DFT results

1. Cu$_3$NiO$_5$ (#2): DFT-HSE06 theoretical band-gap energy 0.6 eV
2. CsS (#8): DFT-r2SCAN theoretical min. direct gap 1.82 eV
3. Ga$_3$VO$_6$ (#61): r2SCAN+U net spin moment 0.0 μB per atom
4. NbGa$_3$B$_2$ (#2), spin polarization neglected: DFT-r2SCAN formation enthalpy -0.3 eV/atom
5. ScNi$_4$Be$_8$ (#139): a learned potential, on a structure that the potential relaxed and DFT didn't MLIP-relaxed volume (no DFT relaxation) 9.57 Å^3/atom, ΔE$_f$ with both energy and relaxation from an ML potential instead of DFT -0.327 eV/atom, ML-potential decomposition energy (negative if stable, structure relaxed by the potential and not by DFT) 46 meV atom⁻¹
6. La3Ru7 (P-6m2): DFT-r2SCAN volume 19 Å^3/atom
7. La$_4$Cu$_3$In$_5$ (#187): DFT-PBEsol volume 25 Å^3/atom
8. Fe$_7$O$_8$ (#2): r2SCAN+U modulus of rigidity 69 GPa, Young's modulus of elasticity 181 GPa